First-principles data

HSE06 ΔSCF on r2SCAN geometries predicts that an O atom (of a hydroxyl; neighbours Ga at 1.94 Å (which has 5 O), In at 2.22 Å (6 O), In at 2.53 Å (6 O); H at 0.999 Å; 1.0 Å from the defect) at interstitial H (charge -1; as a hydroxyl; nearest metals In at 2.5 Å, Ga at 2.6 Å, In at 2.8 Å, In at 2.8 Å and Zn at 2.9 Å) in underdense amorphous InGaZnO4 of density 5.53 g/cm³ (remark: a learned potential made the glass; it may ionize in a larger cell; metals trap two of the electrons, and in HSE06 such forms are almost never as stable as charge +1; without the cell's charged background, about 0.2 eV higher per unit of positive charge) has an O 1s core-level shift (CLS) from the mean O binding energy in the pristine film of 1.48 eV.